First-principles data

Task: estimate the HSE06 result for a H interstitial defect in theta-Al2O3 (M_tot = 0 μ_B at q = +1, M_tot = 1 μ_B at q = 0) (remark: one charge is never the lowest (negative U); from an extrapolated curve; such barriers missed their lab check, and real ones can be far lower).
Answer: classical electron capture barrier at charge +1 from the configuration coordinate diagram 0.37 eV, Marcus barrier for conduction-band electron capture by the +1 charge state 0.39 eV and nonradiative hole capture barrier in the Marcus approximation, charge state 0 before capture 0.26 eV

Task: estimate the rev-vdW-DF2 result for AlCl3 adsorbed on Al-terminated Al3Ta(110) precovered with 15.1 F per nm² (simulation cell of 1.4 nm² in the surface plane) (remark: the surface itself rearranges; the layer rearranges into a lower form than its reference; it may split as it lands; the search may have missed a lower arrangement of the layer; may include a further rebuilding of the surface).
Answer: net Bader charge of the adsorbate 0.08 e, ΔΦ (after minus before adsorption) 0.01 eV and top harmonic vibrational frequency of the adsorbed species 602 cm-1

Q: What does ωB97M-V/C-PCM//B3LYP-D4 give for Si–C scission (cluster: Si(CH3)(OH)2-CH3, model for: low-k SiCOH, etchant: aq. F⁻) (3 explicit H2O added, c(etchant) = 1 mol/L, alternative path other than the lowest found, dissociative) (remark: this method missed its lab check; rough, as a constrained structure stands in for a saddle)?
A: The activation free energy at 25 °C (largest rise from the reactants or any earlier minimum) is 201.7 kJ/mol.

Q: What does HSE06 ΔSCF on r2SCAN+rVV10 geometries give for a C atom (bonded to 3 H and O) of intact adsorbed Hf(MeCp)2Me(OMe) on amorphous SiO2 surface with F at an areal density of 4.1 atoms/nm² (surface coverage 0.69 nm⁻²) (remark: its lab check passed, but had no case like this; one small patch, and a learned potential made the glass; the surface is metastable, as it has a lower form; partly dissociated, with a bond stretched by over 18%)?
A: The C 1s binding energy (referenced to the vacuum level of the adsorbate-free surface, calibrated to one measured line) is 292.27 eV.

Q: What does PBE0-D3(BJ)//ωB97X-D3(BJ) give for the homogeneous gas-phase addition reaction MoO2(acac)2 + N2H4 → MoO(NH2NH)(acac)2(OH) (acac: acetylacetonate) (remark: not checked against measurements)?
A: The ΔH of reaction at 298 K is -15.0 kJ/mol.

Task: estimate the r2SCAN with semicore states result for a Zn atom (bonded to 4 O at 1.88 to 2.06 Å) in indium zinc oxide (amorphous, 1 In per 2 Zn) (melt-quench model no. 4, without defects) (remark: such values missed their lab check; a learned potential made the glass).
Answer: ⁶⁷Zn quadrupole coupling C_Q (eQV_zz/h) -18.1 MHz

Q: What does r2SCAN on r2SCAN+rVV10 geometries give for reacted ZrCp(NMe2)3 (turned into C11H24N3Zr (with H from the slab, on Hf and O)) on hydroxylated (001) surface of monoclinic HfO2 with 7.6 bridging OH groups per nm² (surface coverage 0.95 nm⁻²) (remark: other products may be lower)?
A: The vacuum-level shift upon adsorption (vs. the adsorbate-free surface) is -0.77 eV.

Q: What does r2SCAN+rVV10 give for Br-adsorbed Ag(111) (θ = 4.6 Br/nm², initially adsorbate-free surface) (lateral cell area of 0.86 nm²) (remark: this method missed its lab check on level shifts)?
A: The electronic work function is 5.49 eV and the Φ(modified) − Φ(unmodified) is 0.99 eV.